Calculated properties

According to DFT (r2SCAN), a neutral O interstitial in Zn₂CuRu (C2/m) (36-atom cell) has a maximum displacement of a host atom from its unrelaxed position of 0.245 Å. According to hybrid DFT (HSE06), a neutral Ga interstitial in CsGaS3 (P21/c) (40-atom cell) has a maximum displacement of a host atom from its unrelaxed position of 1.054 Å. According to DFT (r2SCAN), a neutral H interstitial in O3-sodium titanium disulfide (28-atom cell) has a maximum displacement of a host atom from its unrelaxed position of 0.277 Å. At the DFT (r2SCAN) level, a neutral Cu interstitial in GaAlAsSb (P-4m2) (32-atom cell) shows a maximum displacement of a host atom from its unrelaxed position of 0.141 Å. At the DFT (r2SCAN) level, the neutral O vacancy (site 1 of 5) in Mo₂ULi₂O₁₀ (P-1) (30-atom cell) shows a maximum displacement of a host atom from its unrelaxed position of 0.544 Å. At the DFT (r2SCAN) level, a neutral Rh self-interstitial in PtRhYSi₂ (I-4m2) (25-atom cell) shows a maximum displacement of a host atom from its unrelaxed position of 0.413 Å. At the DFT (r2SCAN) level, a neutral Li interstitial in SnSi₂N₄ (Cc) (28-atom cell) shows a maximum displacement of a host atom from its unrelaxed position of 1.103 Å. At the DFT (r2SCAN) level, a neutral H interstitial in post-perovskite sodium zinc fluoride (Cmcm) (30-atom cell) shows a maximum displacement of a host atom from its unrelaxed position of 0.389 Å. At the DFT (r2SCAN) level, a neutral S vacancy (site 1 of 3) in NaAlP2S6 (Fdd2) (40-atom cell) shows a maximum displacement of a host atom from its unrelaxed position of 0.429 Å. At the DFT-PBEsol level, a neutral O interstitial in CaCs₂Se₂ (C2/c) (30-atom cell) shows a maximum displacement of a host atom from its unrelaxed position of 0.383 Å. At the DFT (r2SCAN) level, a neutral Te self-interstitial in ordered Mg₀.₂₅Cd₀.₇₅Se₀.₅Te₀.₅ (P3m1) (48-atom cell) shows a maximum displacement of a host atom from its unrelaxed position of 1.742 Å. According to DFT (r2SCAN), a neutral Sc self-interstitial in PdScSi (P31m) (27-atom cell) has a maximum displacement of a host atom from its unrelaxed position of 1.648 Å.